At the r²SCAN+SOC level, Ag1 Ga1 Sn1 [R3m] (remark: doubtful: it includes the strain energy of another functional's geometry) shows a formation energy from the elements of 0.19 eV/atom.